DFT results

Calculations on InGaSe2 (P3m1) (-0.75% biaxial strain in the (0001) plane) with PBEsol+D3(BJ) yield an electron effective mass of 0.10 m₀.
Calculations on Sr4Sb2O (I4/mmm, #139) (fixed Ca4Sb2O cell) with DFT-PBEsol yield an electron effective mass of 0.11 m₀.
Calculations on cubic K2PtBr6 with DFT-PBE yield an electron effective mass of 0.49 m₀.
Calculations on SnSi4C5 (R3m) with DFT-PBE yield an electron effective mass of 0.31 m₀.
With DFT (LDA), we obtain for LaYAl2O6 (Imm2, #44) an electron effective mass of 0.81 m₀.
Calculations on TaMnCoAl (F-43m) with rSCAN yield an electron effective mass of 1.03 m₀.
With DFT (r2SCAN), we obtain for ordered In0.5Ga0.5S0.5Te0.5 (Pm, #6) (+2.4% (001) biaxial strain, out-of-plane dimension fixed) (remark: doubtful: the k-points may have missed a band edge, or a crossing of bands) an electron effective mass of 0.37 m₀.
With DFT (r2SCAN), we obtain for ordered CaSe0.25Te0.75 (P-4m2, #115) (remark: doubtful) an electron effective mass of 0.32 m₀.
With DFT-PBEsol, we obtain for InGaAlN3 (Cm, #8) an electron effective mass of 0.16 m₀.
Calculations on ordered In1.5Al0.5O3 (R3, #146) (+2% equibiaxial strain in (10-10)) with DFT (LDA) yield an electron effective mass of 0.21 m₀.
Calculations on Li2LuCl5 (I4/m, #87) (under uniaxial strain of -1.5% in the [110] direction) with DFT (LDA) (remark: doubtful) yield an electron effective mass of 1.06 m₀.
With DFT-PBEsol, we obtain for Li2PtF6 (P42/mnm, #136) (+3% (001) biaxial strain, out-of-plane dimension fixed) (remark: doubtful) an electron effective mass of 2.39 m₀.
With DFT-PBE, we obtain for Ge2InSbTe5 (Cm, #8) (+4.5% (100) biaxial strain, out-of-plane dimension fixed) (remark: doubtful: the gap is so narrow that the bands may be inverted) an electron effective mass of 0.19 m₀.
With DFT-PBE, we obtain for LiHZnP2O7 (P-1, #2) an electron effective mass of 0.52 m₀.
Calculations on PbSiF6 (R-3, #148) (-1% equibiaxial strain in (10-10)) with DFT-PBEsol yield an electron effective mass of 0.87 m₀.
With r2SCAN+rVV10, we obtain for ordered Mg0.5Cd0.5PbO2 (I4mm, #107) (-0.8% equibiaxial strain in (001)) an electron effective mass of 0.38 m₀.
Calculations on SnHfO3 (Pm-3m) with DFT-PBEsol yield an electron effective mass of 0.24 m₀.
Calculations on KNaH2Se2 (Pm) with revPBE yield an electron effective mass of 0.32 m₀.
Calculations on GaAl2As3 (Imm2, #44) (under uniaxial strain of -1.2% in the [100] direction) with optB88-vdW yield an electron effective mass of 0.09 m₀.
Calculations on ordered Ba0.5Sr0.5ZrO3 (Pmm2, #25) (under uniaxial strain of -1.5% in the [001] direction) with DFT-PBEsol yield an electron effective mass of 0.52 m₀.
With AM05, we obtain for TiSiC2 (R3m, #160) (remark: doubtful) an electron effective mass of 0.78 m₀.
With DFT-PBE, we obtain for HfZrTiSiO8 (I-4m2) (+1% biaxial strain in the (110) plane) an electron effective mass of 1.72 m₀.
Calculations on TiO2 (R-3m) with DFT (r2SCAN) yield an electron effective mass of 0.97 m₀. Experiment gives TiO2 (anatase, I41/amd) an electron mass of 1 m_e (approximate).
With DFT-PBE, we obtain for BiScO3 (I4/mcm) an electron effective mass of 0.31 m₀.
With LAK, we obtain for BiGaO3 (P63/mmc, #194) an electron effective mass of 0.34 m₀.
Calculations on Mg2ZnO3 (P-3m1, #164) (under uniaxial strain of +0.8% in the [0001] direction) with DFT-PBEsol yield an electron effective mass of 0.30 m₀.
Calculations on O3-NaCoO2 (R-3m) (+3% uniaxial strain along [1-100], other dimensions held) with TASK (remark: doubtful: the result may have an error that comes from the set-up or the analysis) yield an electron effective mass of 1.53 m₀.
Calculations on Ba4Hf3ZrS12 (P-1) (-2% uniaxial strain along [001]) with DFT-PBEsol yield an electron effective mass of 0.28 m₀.
Calculations on AlB3N4 (Pmm2, #25) (pressure: 1.5 GPa) with rev-vdW-DF2 (remark: doubtful) yield an electron effective mass of 1.28 m₀.
Calculations on RbSbF6 (R-3, #148) (-2.4% equibiaxial strain in (10-10)) with AM05 yield an electron effective mass of 1.02 m₀.
Calculations on TaVMoO8 (Cm, #8) (under uniaxial strain of +1% in the [001] direction) with DFT-PBEsol yield an electron effective mass of 1.14 m₀.
With PBE+D4, we obtain for cubic LaAlO3 (Pm-3m, #221) (under uniaxial strain of +3% in the [110] direction) an electron effective mass of 0.55 m₀.